Q: What does ωB97M-V/SMD//B3LYP-D4 with no outer waters give for aqueous-phase [Si(C2H4NO2)(OH)3] (trigonal bipyramidal, singlet, ligand bound by 1 amine N and 1 carboxyl O; ligand, in any protonation state: glycinate)?
A: The Wiberg bond order from Si to the ligand's carboxyl O is 0.55, the Wiberg bond order from Si to the ligand's amine N is 0.39, the lowest Wiberg bond order from Si to hydroxide is 0.66 and the highest Wiberg bond order from Si to hydroxide is 0.72.